Simulation summary

When interstitial Nb inside the layer in free-standing monolayer 2H-WSe2 is calculated with dielectric-dependent range-separated hybrid r2SCAN (remark: the same atoms are lower as another defect; such values missed their lab check), the (+1/0) defect level above the top of the valence band is 1.33 eV, the (+1/0) defect level below the bottom of the conduction band is 1.25 eV, the defect level ε(+1/0) with respect to the vacuum level is -4.44 eV, the (0/-1) defect level above the top of the valence band is 1.93 eV, the (0/-1) defect level below the bottom of the conduction band is 0.65 eV and the defect level ε(0/-1) with respect to the vacuum level is -3.84 eV.
When the Ca_{Y}–Ge_{Y} complex in cubic yttrium oxide (space group Ia-3, #206) (in its lowest form at each charge) is calculated with r2SCAN (remark: its two charges lie on unlike sites or axes; not checked against measurements), the (+1/0) defect level above the top of the valence band is 0.26 eV, the pressure derivative of the (+1/0) level position above the valence-band maximum is -8 meV/GPa and the pressure coefficient of the depth of the (+1/0) charge transition level below the conduction band edge is 35 meV/GPa.
When As_{Zn} in magnesium zinc selenide MgZn₇Se₈ (space group F-43m, #216) (an ordered alloy, on the 4b site with 4 Se neighbours at a mean 2.47 Å) is calculated with HSE06 (remark: the host's gap may be too narrow), the (+1/0) defect level above the top of the valence band is 1.78 eV, the (+1/0) defect level below the bottom of the conduction band is 0.71 eV, the (0/-1) defect level above the top of the valence band is 2.19 eV and the (0/-1) defect level below the bottom of the conduction band is 0.31 eV.
We ran HSE06 on Na on Ca's site in CaF2 (space group Fm-3m) (net spin 2 μB at charge +1 and 1 μB at charge 0) and found that its (+1/0) defect level above the top of the valence band is 0.69 eV and its (+1/0) defect level below the bottom of the conduction band is 8.75 eV.
We ran HSE06 on the S_{N}–V_{Al} complex in 2H-aluminum nitride (in its lowest form at each charge) (remark: not checked against measurements) and found that its (-1/-2) defect level above the top of the valence band is 2.49 eV, its pressure derivative of the (-1/-2) level position above the valence-band maximum is 5 meV/GPa and its pressure coefficient of the depth of the (-1/-2) charge transition level below the conduction band edge is 38 meV/GPa.
When the Fe_{Ga}–Li_{Ga} complex in β-gallium oxide (in its lowest form at each charge) is calculated with DD-r2SCAN (remark: its two charges lie on unlike sites or axes; not checked against measurements), the (0/-1) defect level above the top of the valence band is 2.10 eV, the pressure derivative of the (0/-1) level position above the valence-band maximum is 4 meV/GPa and the pressure coefficient of the depth of the (0/-1) charge transition level below the conduction band edge is 41 meV/GPa.
When interstitial Pd in zinc-blende AlP (space group F-43m) is calculated with DD-RSH-CAM (remark: a lower state may be missing; less sure for a partly filled d or f shell; a charge may not be stable; this method missed its lab check), the (+2/+1) defect level above the top of the valence band is 0.10 eV, the (+2/+1) defect level below the bottom of the conduction band is 2.39 eV, the (+1/0) defect level above the top of the valence band is 0.29 eV and the (+1/0) defect level below the bottom of the conduction band is 2.20 eV.
When the Si_{C}–Ti_{Si} complex in 4H-silicon carbide (in its lowest form at each charge) is calculated with DD-r2SCAN (remark: not checked against measurements), the (+1/0) defect level above the top of the valence band is 0.85 eV, the pressure derivative of the (+1/0) level position above the valence-band maximum is 5 meV/GPa and the pressure coefficient of the depth of the (+1/0) charge transition level below the conduction band edge is -2 meV/GPa.
When Ba_{Si} in zircon-type ZrSiO₄ is calculated with G₀W₀@r2SCAN + r2SCAN relaxation energies (remark: the host's gap may be too narrow; the carriers probably lie mostly on the host's atoms; not converged with the cell's size; not checked against measurements), the (+1/0) defect level above the top of the valence band is 1.37 eV.
We ran r2SCAN+rVV10 with HSE06 band edges on Agᵢ in magnesium cadmium telluride Mg₃CdTe₄ (space group P-43m, #215) (an ordered alloy) (remark: a lower state may be missing; the guest may have taken a host atom's site; spin-orbit coupling matters here, and is left out; less sure for a partly filled d or f shell; the host's gap may be too narrow) and found that its (+1/-1) defect level above the top of the valence band is 2.45 eV and its (+1/-1) defect level below the bottom of the conduction band is 0.30 eV.
We ran HSE06 on Cr on Ti's site in anatase TiO2 (space group I41/amd) (net spin 2 μB at charge 0 and 3 μB at charge -1) and found that its (0/-1) defect level above the top of the valence band is 1.81 eV and its (0/-1) defect level below the bottom of the conduction band is 1.87 eV.
We ran r2SCAN with HSE06 band edges on Re_{Al} in scandium aluminum nitride ScAl₇N₈ (space group Cm, #8) (an ordered alloy, on the 2a site with 4 N neighbours at a mean 1.91 Å) (remark: spin-orbit coupling matters here, and is left out; less sure for a partly filled d or f shell; the host's gap may be too narrow) and found that its (+2/+1) defect level above the top of the valence band is 2.42 eV, its (+2/+1) defect level below the bottom of the conduction band is 2.92 eV, its (+1/0) defect level above the top of the valence band is 3.37 eV, its (+1/0) defect level below the bottom of the conduction band is 1.98 eV, its (0/-1) defect level above the top of the valence band is 3.97 eV and its (0/-1) defect level below the bottom of the conduction band is 1.38 eV.